According to r2SCAN, Ag at the Σ7 (321)[-111] symmetric tilt grain boundary in fcc Ir (substituting for Ir 2.5 Å from the boundary plane, one solute atom per 0.83 nm²) (remark: this method missed its lab check) has an E_seg vs. substitutional solute in bulk Ir (E_seg < 0: segregation favored) of -0.17 eV.